DFT results

| crystal | system | method | remark | result |
|---|---|---|---|---|
| (101) face of alpha-cristobalite SiO<sub>2</sub> carrying 4.9 hydroxyls per square nanometre as single silanols | C atom (in C6H16NSi; bonded to 2 H, N and C; one of 2 alike) of the adsorbed product of the step O-H* + SiMe3(NEt2) → O-SiMe2(NEt2)* + CH4, 0.61 nm⁻² coverage | HSE06 ΔSCF on r2SCAN+rVV10 geometries | not checked against measurements; the product may have lower forms | core-level C 1s binding-energy shift (relative to C bonded to 2 H, N and C in gaseous SiMe3(NEt2)) 0.05 eV |
| clean (100) surface of MgO | C atom (bonded to O and 2 C, and to O of the surface) of intact adsorbed hexafluoroacetylacetone (enol), 0.71 nm⁻² coverage | r2SCAN ΔSCF on r2SCAN+rVV10 geometries | not checked against measurements; at best metastable, as a reacted form is lower; a bond of the surface opens | BE(C 1s) minus that of C bonded to O and 2 C in H(hfac) gas with non-H neighbors at 1.23, 1.43 and 1.54 Å -1.37 eV; initial-state part of the C 1s shift (relative to C bonded to O and 2 C in gaseous Hhfac, 1.23, 1.43 and 1.54 Å from its heavy neighbours) -0.43 eV; final-state (screening) part of the C 1s shift (relative to C bonded to O and 2 C in gaseous Hhfac, 1.23, 1.43 and 1.54 Å from its heavy neighbours) -0.94 eV |
| hydroxylated monoclinic HfO2(-111), with 2.3 terminal OH and 2.3 bridging OH per nm² | C atom (bonded to H, O and 2 C; one of 4 alike) of intact adsorbed Ti(OiPr)4, coverage 0.57 per nm² | r2SCAN ΔSCF on r2SCAN+rVV10 geometries | not checked against measurements | core-level C 1s binding-energy shift (relative to C bonded to H, O and 2 C in gaseous Ti(OiPr)4) -0.55 eV; initial-state part of the C 1s shift (relative to C bonded to H, O and 2 C in gaseous Ti(OiPr)4) 0.46 eV; final-state (screening) part of the C 1s shift (relative to C bonded to H, O and 2 C in gaseous Ti(OiPr)4) -1.01 eV |
| uncovered (110) face of molybdenum | C atom (bonded to 3 H and N; one of 4 alike) of intact adsorbed Hf(NEtMe)4, 0.65 nm⁻² coverage | r2SCAN ΔSCF on r2SCAN+rVV10 geometries | not checked against measurements | core-level C 1s binding-energy shift (relative to C bonded to 3 H and N in gaseous Hf(NEtMe)4, a mean over 4 such atoms, after adding the adsorbate-free surface's work function) -0.55 eV; initial-state part of the C 1s shift (relative to C bonded to 3 H and N in gaseous Hf(NEtMe)4, a mean over 4 such atoms, after adding the adsorbate-free surface's work function) 1.80 eV; final-state (screening) part of the C 1s shift (relative to C bonded to 3 H and N in gaseous Hf(NEtMe)4, a mean over 4 such atoms, after adding the adsorbate-free surface's work function) -2.35 eV |
| uncovered (111) face of copper | C atom (bonded to 3 H and C; 3.5 Å above the adsorbate-free surface's top heavy atom; one of 2 alike) of intact adsorbed dicobalt hexacarbonyl tert-butylacetylene, 0.67 nm⁻² coverage | r2SCAN ΔSCF on r2SCAN+rVV10 geometries | not checked against measurements; partly dissociated, with a bond stretched by over 18% | core-level C 1s binding-energy shift (relative to C bonded to 3 H and C in gaseous CCTBA, after adding the adsorbate-free surface's work function) -1.64 eV; initial-state part of the C 1s shift (relative to C bonded to 3 H and C in gaseous CCTBA, after adding the adsorbate-free surface's work function) 0.05 eV; final-state (screening) part of the C 1s shift (relative to C bonded to 3 H and C in gaseous CCTBA, after adding the adsorbate-free surface's work function) -1.69 eV |
| Ru(0001)-p(2×2)-O (θ = 1/4, hcp sites) | C atom (bonded to H and 2 C, and to O of the surface) of intact adsorbed CpH, 0.99 nm⁻² coverage | PBEsol ΔSCF on r2SCAN+rVV10 geometries | not checked against measurements; a bond of the surface opens | core-level C 1s binding-energy shift (relative to C bonded to H and 2 C in gaseous CpH, 1.35 and 1.49 Å from its heavy neighbours, after adding the adsorbate-free surface's work function) 0.85 eV |
| pristine wurtzite ZnO(10-10) | C atom (in C9H21O3Ti; bonded to H, O and 2 C; C-O 1.44 Å, C-C 1.51 to 1.52 Å; one of 2 alike) of the adsorbed product of the step Ti(OiPr)4 → Ti(OiPr)3* + OiPr*, 0.75 nm⁻² coverage | PBEsol ΔSCF on r2SCAN+rVV10 geometries | not checked against measurements; the product may have lower forms | core-level C 1s binding-energy shift (relative to C bonded to H, O and 2 C in gaseous Ti(OiPr)4) -0.41 eV |
| (111) surface of iridium with 25% of its fcc hollows occupied by oxygen in a 2×2 superstructure | C atom (bonded to H and 2 C; one of 2 alike) of intact adsorbed (1,3-cyclohexadiene)(methylcyclopentadienyl)iridium, 0.98 nm⁻² coverage | RPBE ΔSCF on r2SCAN+rVV10 geometries | not checked against measurements; partly dissociated, with a bond stretched by over 18%; a bond of the surface opens | core-level C 1s binding-energy shift (relative to C bonded to H, 2 C and Ir in gaseous Ir(MeCp)(chd), C-C 1.42 to 1.43 Å, C-Ir 2.27 Å, after adding the adsorbate-free surface's work function) -1.34 eV |